PBEsol+D3 predicts that ordered GaP0.4As0.2Sb0.4 (I-4m2) has a formation energy of -0.22 eV/atom.
HSE06 predicts that SnTiPt2Se8 (P2/m) (remark: doubtful: it includes the strain energy of another functional's geometry) has a formation energy of -0.62 eV/atom.
PBEsol gives ZrRuCoGa (F-43m) a formation energy of -0.53 eV/atom.
r2SCAN gives Pu2O2S (P-3m1) a formation energy of -3.21 eV/atom.
rSCAN predicts that HfAgF6 (Fm-3m) (remark: doubtful: it includes the strain energy of another functional's geometry) has a formation energy of -3.01 eV/atom.
RPA@r²SCAN predicts that BeCdGeO4 (I-4) has a formation energy of -2.08 eV/atom.
SevenNet-l3i5 (machine-learned potential) gives LaCu2O4 (I4_1/a) a formation energy of -1.65 eV/atom.
r2SCAN gives Cu5Ag5Sn2 (Pmmm) a formation energy of 0.08 eV/atom.
BLYP gives Mg4InSe5 (I4/mmm) (remark: doubtful: it includes the strain energy of another functional's geometry) a formation energy of -1.16 eV/atom.
BEEF-vdW predicts that CsZnP (P-6m2) has a formation energy of -0.43 eV/atom.
LDA gives RbAgC2N2 (R-3m) a formation energy of 0.08 eV/atom.
PBEsol gives MoTaNb2W4 (C2/m) a formation energy of -0.09 eV/atom.
PET-OMat-S (machine-learned potential) predicts that HfZr4In (P4/mmm) has a formation energy of -0.08 eV/atom.
LDA predicts that V2Sn (I4/mmm) (remark: doubtful: it includes the strain energy of another functional's geometry) has a formation energy of -0.11 eV/atom.
MACE-MPA-0 (machine-learned potential) gives La3LuSc2O9 (P3m1) a formation energy of -3.51 eV/atom.
vdW-DF-C09 gives In2CaGe (Fm-3m) a formation energy of -0.21 eV/atom.
PBEsol predicts that LiAgBa2Te2F2 (P-4m2) has a formation energy of -2.18 eV/atom.
PBEsol gives Ti2Mn2Co2AlGe (P-4m2) a formation energy of -0.48 eV/atom.
r2SCAN gives BiSbO4 (Cmmm) a formation energy of -1.41 eV/atom.
PBEsol predicts that SrLa2ZrO6 (R-3) has a formation energy of -3.38 eV/atom.
PET-OMat-S (machine-learned potential) gives Co3Cu3Sn2 (Amm2) a formation energy of 0.08 eV/atom.
PET-OMat-S (machine-learned potential) gives Au3PdSn3 (R-3) a formation energy of -0.17 eV/atom.
HSE06 gives LiCa2RuO6 (I4/m) a formation energy of -1.75 eV/atom.
r2SCAN gives Hf3Ti2In3 (Immm) a formation energy of -0.21 eV/atom.
WC predicts that MnPt4Co5 (P4/m) (remark: doubtful: it includes the strain energy of another functional's geometry) has a formation energy of -0.04 eV/atom.
r²SCAN+rVV10 predicts that IrC4N2H4Br2 (Cmmm) has a formation energy of -0.12 eV/atom.
HSE06 predicts that Ni8Zn (I4/mmm) has a formation energy of -0.10 eV/atom.
PBEsol gives CsPH (P1) a formation energy of -0.36 eV/atom.
HSE06 predicts that CuSi (P6_3/mmc) (remark: doubtful: it includes the strain energy of another functional's geometry) has a formation energy of 0.52 eV/atom.
PET-MAD-S 1.6 (machine-learned potential) gives Rb2PtF5 (P4/mmm) a formation energy of -2.33 eV/atom.
WC gives Ca4SnSiO8 (Cmmm) (remark: doubtful: it includes the strain energy of another functional's geometry) a formation energy of -2.71 eV/atom.
r2SCAN predicts that AgAu3O4 (P1) (remark: doubtful) has a formation energy of -0.16 eV/atom.